First-principles data

Crystal & Symmetry & Case & Theory & Remark & Average residual resistivity per at.% over crystal directions, dilute limit [μΩ cm per at.%] \\
\hline
orthorhombic Al3Ni & Pnma, no. 62 & carbon–vacancy defect pair (C_{i}–V_{Al}), aluminum vacancy on the 4c site & RPBE + defect scattering theory & not checked against measurements & 31.3 \\